Al8SbAs7 [#216], Mg_i center, alloy with an ordered atomic arrangement by r2SCAN => Bader charge of the Mg atom (defect charge +2) 1.63 e